Calculated properties

Formula & Symmetry & Case & Method & Remark & Result \\
\hline
LiCaGaF6 & P312 & neutral F interstitial, 27-atom cell & HISS & - & calculated E$_{gap}$ (HOMO-LUMO) 5.170 eV; cell spin magnetic moment 1 μ_B; maximum spin magnetic moment on a single atom 0.748 μ_B \\
ReSTe & F$\bar{4}$3m & Cu$_\text{Re}$ center, dopant: Cu, 25% & r2SCAN+SOC & - & calculated E$_{gap}$ (HOMO-LUMO) 0.000 eV \\
NaCl-type neodymium monophosphide & - & Ca$_\text{Nd}$ center, 1-in-16 replacement & DFT (PBEsol) & - & calculated E$_{gap}$ (HOMO-LUMO) 0.000 eV \\
chalcopyrite silver selenogallate & - & Ir$_\text{Ag}$ center, 1-in-8 replacement & mTASK & doubtful: the moment doesn't fit the electron count, so bands are partly filled on this k-mesh & calculated E$_{gap}$ (HOMO-LUMO) 0.000 eV \\